Formula & System & Functional & Remark & Initial-state O 1s core-level binding energy shift relative to the O average in the defect-free film [eV] & Initial-state chemical shift of the O 1s XPS binding energy from the same atom's defect-free value [eV] \\
\hline
amorphous InGaZnO4 quenched at 3 K/ps & O atom (bonded to 1 In, 1 Ga and 2 Zn; 2.81 Å from the defect) at an O vacancy (charge +2; the missing O was bonded to 1 In and 2 Ga; nearest metals Ga at 2.4 Å, Zn at 2.7 Å, Ga at 2.7 Å, In at 2.8 Å and Zn at 2.8 Å) & r2SCAN & not checked against measurements; a learned potential made the glass; without the cell's charged background, about 0.2 eV higher per unit of positive charge; with the core hole its sign may differ & 0.62 & 0.17 \\